Simulation summary

We ran r2SCAN+D4 on Cd2MgHgS2Te2 (space group Cm) (remark: doubtful: it includes the strain energy of another functional's geometry) and found that its enthalpy of mixing ΔH_mix from the P3m1 end members CdHgSTe and CdMgSTe is -12.00 meV/atom.